Simulation summary

* V2W2CN3 in Pmm2, +2% biaxial strain in the (001) plane, other dimensions held: DFT-PBEsol density of electronic states g(E) within roughly 0.2 eV on either side of the Fermi level 0.311 states/eV per atom, E(ε) − E(0) 20.51 meV/atom, direction-averaged in-plane stress σip (positive for tension) 17.36 GPa
* rock-salt AsIn: DFT-PBEsol density of electronic states g(E) within roughly 0.2 eV on either side of the Fermi level 0.565 states/eV per atom, Fermi-surface average of vF 8.434 10⁵ m/s, energy difference ΔE with respect to the P4/mmm phase -206.6 meV/atom
* Co3PtSi4 in R3: DFT (LDA) density of electronic states g(E) within roughly 0.2 eV on either side of the Fermi level 0.438 states/eV per atom
* Zr7Nb2 in P-6m2, on the lattice of Ti7Nb2: DFT-PBEsol density of electronic states g(E) within roughly 0.2 eV on either side of the Fermi level 1.067 states/eV per atom
* GeIrPtSi in Pm, +3.6% isotropic strain within the (001) plane: PW91 density of electronic states g(E) within roughly 0.2 eV on either side of the Fermi level 0.194 states/eV per atom
* ordered Ga0.5Al0.5 in Pm-3m: DFT-PBEsol density of electronic states g(E) within roughly 0.2 eV on either side of the Fermi level 0.402 states/eV per atom, Fermi-surface average of vF 16.16 10⁵ m/s, energy difference ΔE with respect to the Cmmm phase 62.29 meV/atom
* ordered Ge0.5Sn0.5C in R3m: r2SCAN+rVV10 density of electronic states g(E) within roughly 0.2 eV on either side of the Fermi level 0.152 states/eV per atom, Fermi-surface average of vF 3.993 10⁵ m/s
* hafnium zirconium titanium nitride (HfZr2TiN4) in P4mm: BLYP density of electronic states g(E) within roughly 0.2 eV on either side of the Fermi level 0.388 states/eV per atom